First-principles data

When a nearest-neighbor Ga_In–Ga_In pair in bixbyite In₂O₃ (charge +1, spin 1/2, on the In site with 6 O at a mean 2.18 Å and the In site with 6 O at a mean 2.19 Å, about C1 symmetry, nucleus: In with 6 O at 2.12 to 2.31 Å, 2.31 Å from the atom with the most spin) is calculated with HSE06 hybrid DFT (remark: the isotropic part lacks core polarization), the isotropic ¹¹⁵In hyperfine coupling a is -47.5 MHz and the axial ¹¹⁵In hyperfine coupling b (A∥ = a + 2b) is -2.21 MHz.

When a nearest-neighbor Li_Zn–W_In pair in ZnGaInO₄ [P2/m] (Ga and Zn ordered in rows, charge 0, spin 1, on the In site with 6 O at a mean 2.19 Å, about C1 symmetry, nucleus: In with 6 O at 2.14 to 2.24 Å, 3.35 Å from the atom with the most spin) is calculated with HSE06 hybrid DFT (remark: sensitive to the k-mesh; the isotropic part lacks core polarization), the isotropic ¹¹⁵In hyperfine coupling a is 233 MHz and the axial ¹¹⁵In hyperfine coupling b (A∥ = a + 2b) is 2.47 MHz.

We ran HSE06 hybrid DFT on the Fe_In defect in InP (charge -1, spin 2, about D2d symmetry, nucleus: In with 4 P at 2.56 Å, 8.34 Å from the atom with the most spin, mean of 8 alike) (remark: the isotropic part lacks core polarization) and found that its isotropic ¹¹⁵In hyperfine coupling a is 1.83 MHz and its axial ¹¹⁵In hyperfine coupling b (A∥ = a + 2b) is 0.10 MHz.